DFT results

PBEsol+U run on trigonal RbNiO6I in P312, at 3 GPa finished: theoretical band gap = 1.73 eV
MACE-MPA-0 (machine-learned potential) run on trigonal GaBN2 in P3m1, +2% biaxial strain in the (0001) plane, other dimensions held finished: energy relative to the unstrained cell = 9.684 meV/atom, mean in-plane stress, positive in tension = 8.645 GPa